## Cs2CdHgCl6 (Fm-3m)
PW91 results
remark: doubtful: it includes the strain energy of another functional's geometry
energy of mixing from CsCdCl3 and CsHgCl3 in the Pm-3m structure: 3.780 meV/atom